r2SCAN run on Sr2CuAuAl4 [Amm2, orthorhombic] finished: mean Bader charge (Sr) = 1.33 e, mean Bader charge (Cu) = -2.27 e, mean Bader charge (Au) = -3.27 e, mean Bader charge (Al) = 0.72 e
r2SCAN run on AlTiVO6 [P42nm] finished: mean Bader charge (Al) = 2.60 e, mean Bader charge (Ti) = 2.37 e, mean Bader charge (V) = 2.41 e, mean Bader charge (O) = -1.23 e
r2SCAN run on Mg4Ni [I4/m, tetragonal] finished: mean Bader charge (Mg) = 1.13 e, mean Bader charge (Ni) = -4.53 e
r2SCAN run on Sc6MgAl5 [Cmmm, orthorhombic] finished: mean Bader charge (Sc) = 1.26 e, mean Bader charge (Mg) = 1.29 e, mean Bader charge (Al) = -1.77 e